orthorhombic Cs4AsI [Pmn21]
functional: r²SCAN+rVV10
density ρ: 4.08 g/cm3
cohesive energy of the solid: 2.16 eV atom⁻¹